DFT results

With DFT-r2SCAN, we obtain for a K substitutional on Ga in Ga7AlAs8 in No. 216 (ordered-alloy host, Wyckoff position 24g, coordinated by 4 As atoms (mean bond length 2.46 Å)) (remark: this charge state isn't settled) a Bader charge on K for defect charge state q = 0 of 0.72 e.

Calculations on interstitial K in silicon carbodiimide nitride in No. 41 with DFT-r2SCAN yield a Bader charge on K for defect charge state q = +1 of 0.85 e.